Simulation summary

Fe (Fm-3m), (111) surface, 3.9 Å film / PBEsol (remark: doubtful) / mean distance to the nearest neighbour: 2.273 Å / distance between the film's outermost nuclei: 1.799 Å / shortest distance between two atoms: 2.273 Å
aluminum arsenide (AlAs), (110) slab, 8.1 Å film / PBE / mean distance to the nearest neighbour: 2.457 Å / distance between the film's outermost nuclei: 6.567 Å / shortest distance between two atoms: 2.446 Å
HfTa2C3 (No. 164), (10-10) slab, 5.5 Å film / PBE / mean distance to the nearest neighbour: 2.048 Å / distance between the film's outermost nuclei: 4.356 Å / shortest distance between two atoms: 1.990 Å
MgLiBi (F-43m), (110) surface, 11.4 Å film / PBEsol / mean distance to the nearest neighbour: 2.789 Å / distance between the film's outermost nuclei: 11.16 Å / shortest distance between two atoms: 2.740 Å
cubic SrF2 (Fm-3m), (111) surface, 10.1 Å film / PBE / mean distance to the nearest neighbour: 2.522 Å / distance between the film's outermost nuclei: 8.408 Å / shortest distance between two atoms: 2.518 Å
zinc-blende InP (F-43m), (110) surface, 4.2 Å film / PBE / mean distance to the nearest neighbour: 2.507 Å / distance between the film's outermost nuclei: 2.576 Å / shortest distance between two atoms: 2.507 Å
La4N2S3 (No. 58), (100) slab, 6.8 Å film / PBE / mean distance to the nearest neighbour: 2.517 Å / distance between the film's outermost nuclei: 8.610 Å / shortest distance between two atoms: 2.280 Å
PbGeS3 (No. 14), ultrathin sheet, 2 layers / rev-vdW-DF2 / mean distance to the nearest neighbour: 2.338 Å / height between the outermost atoms: 14.26 Å / mean spacing of the layers: 7.002 Å
TaNbAsP (No. 44), (100) slab, 8.4 Å film / PBE / mean distance to the nearest neighbour: 2.503 Å / distance between the film's outermost nuclei: 7.064 Å / shortest distance between two atoms: 2.365 Å
Hf4C3N (No. 166), (11-20) slab, 8.1 Å film / PBEsol / mean distance to the nearest neighbour: 2.198 Å / distance between the film's outermost nuclei: 6.448 Å / shortest distance between two atoms: 2.153 Å
TaMoO4 (No. 14), (001) slab, 7.4 Å film / PBE / mean distance to the nearest neighbour: 1.955 Å / distance between the film's outermost nuclei: 7.631 Å / shortest distance between two atoms: 1.895 Å
rutile SnO2 (P42/mnm), (100) surface, 11.9 Å film / PBEsol / mean distance to the nearest neighbour: 2.047 Å / distance between the film's outermost nuclei: 11.70 Å / shortest distance between two atoms: 2.015 Å
α-titanium, (10-10) slab, 12.7 Å film / PBE / mean distance to the nearest neighbour: 2.848 Å / distance between the film's outermost nuclei: 10.83 Å / shortest distance between two atoms: 2.830 Å
BiSbSe3 (No. 160), ultrathin sheet, 1 layer / PBE+D3(BJ) / mean distance to the nearest neighbour: 2.860 Å / height between the outermost atoms: 6.974 Å / lattice constant a: 4.064 Å
monoclinic yttria, (100) slab, 11.3 Å film / PBEsol / mean distance to the nearest neighbour: 2.211 Å / distance between the film's outermost nuclei: 10.28 Å / shortest distance between two atoms: 2.158 Å
ZrTa2C3 (P-3m1), (10-10) surface, 5.5 Å film / PBEsol / mean distance to the nearest neighbour: 2.039 Å / distance between the film's outermost nuclei: 4.310 Å / shortest distance between two atoms: 1.986 Å